formula & case & theory & remark & transition level above valence band of orthorhombic Hf0.5Zr0.5O2 (+4/+3) [eV] \\
\hline
an O vacancy with added S near the interface of orthorhombic Hf0.5Zr0.5O2(100) on amorphous SiO2 & 0.3 Å into the orthorhombic Hf0.5Zr0.5O2 from interface 1 & TASK & one site in one model; a metastable level in HSE06; the defect moves or rebonds away from this site; includes a wider rearrangement of the stack; its depth differs with its charge; the same calculation in HSE06 missed its lab check & 3.00 \\